At the rMS-RPBEl level, tetragonal As2 Ni1 Sr1 V1 (space group I-4m2, no. 119) (remark: doubtful: it includes the strain energy of another functional's geometry) shows an energy of formation of -0.71 eV/atom.
At the r2SCAN meta-GGA level, monoclinic Au2 In1 S2 Se1 (space group Cc, no. 9) (on the lattice of Cu2InSeS2) shows a density of states within about 0.4 eV of the Fermi level of 0.392 states/eV per atom.